Simulation summary

DFT (r2SCAN) run on Cu2RuLa8 [#12] finished: Cu NQCC (absolute value) = 11.8 MHz, max. NQR freq. (Cu) = 5.91 MHz
r²SCAN+rVV10 run on C15H14INO [P21] finished: N NQCC (absolute value) = 4.16 MHz, max. NQR freq. (N) = 3.17 MHz, principal EFG component Vzz at the I site = 107 ×10²¹ V/m², η of the EFG at I = 0.09, I NQCC (absolute value) = 1785 MHz, max. NQR freq. (I) = 535 MHz
r²SCAN+rVV10 run on K3Cr2HfSe6 [C2/m] finished: Hf NQCC (absolute value) = 504 MHz, max. NQR freq. (Hf) = 103 MHz
DFT (r2SCAN) run on MoRu2Ge [#123] finished: Mo NQCC (absolute value) = 2.97 MHz, max. NQR freq. (Mo) = 0.891 MHz, principal EFG component Vzz at the Ge site = -4.38 ×10²¹ V/m², η of the EFG at Ge = 0.00, Ge NQCC (absolute value) = 20.8 MHz, max. NQR freq. (Ge) = 3.46 MHz
DFT (r2SCAN) run on Al3Rh2NiHf3 [#189] finished: Al NQCC (absolute value) = 3.70 MHz, max. NQR freq. (Al) = 1.05 MHz
r²SCAN+rVV10 run on Ba3SbO [#63] finished: O NQCC (absolute value) = 0.336 MHz, max. NQR freq. (O) = 0.095 MHz
DFT (r2SCAN) run on SnMnMgS4 [#74] finished: Mn NQCC (absolute value) = 12.0 MHz, max. NQR freq. (Mn) = 3.60 MHz, principal EFG component Vzz at the Sn site = -7.97 ×10²¹ V/m², η of the EFG at Sn = 0.21
DFT (r2SCAN) run on Sn2InMg [#63] finished: In NQCC (absolute value) = 53.0 MHz, max. NQR freq. (In) = 8.46 MHz, principal EFG component Vzz at the Sn site = 8.70 ×10²¹ V/m², η of the EFG at Sn = 0.48